Simulation summary

HfPtSn [No. 216] by r²SCAN => calculated bandgap energy 1.05 eV
Cu3CoRh2O6 [C2/m] by r2SCAN+U => bulk modulus 186 GPa
Ti2O3 (titanium(III) oxide) [No. 71] by r²SCAN => bulk modulus 181 GPa [lab value: Ti2O3 (α-Al2O3 type, R-3c): bulk modulus = 206.44 GPa (296 K, isothermal, Hill average of single-crystal constants, ultrasonic pulse)]
CsNaFe4As4 [No. 123] by r²SCAN => maximum local magnetic moment 2.84 μ_B, spontaneous magnetization 0.00 T, unsigned degree of spin polarisation at E_F 0.00 %, ferromagnetic stabilization energy relative to the lowest competing magnetic order -199 meV per magnetic atom